According to DFT-LDA, the silver tantalum nitride Ag2Ta6N5 (#164) has a cell volume per atom of 12 Å³/atom.
According to r2SCAN+rVV10, Sr8Bi3SbTe2 (#1) has a mass density of 5.62 g/cc, a formation energy ΔEcp relative to the most competing phases of -5 meV atom⁻¹ and an energy of cohesion of 3.64 eV per atom.
According to HSE06 hybrid DFT, Ba2CaSnTe4 (Cm) has a calculated Eg^dir of 1.43 eV, a calculated band gap including spin-orbit coupling of 1.36 eV, a mass density of 4.98 g/cc and a formation energy ΔEcp relative to the most competing phases of 32 meV atom⁻¹.
According to r2SCAN meta-GGA, the (10-12) surface of corundum-type Mg4Ta2O9 (P-3c1) has a semi-local DFT ionization potential (IP) of 7.47 eV and an EA (semi-local DFT) of 2.62 eV.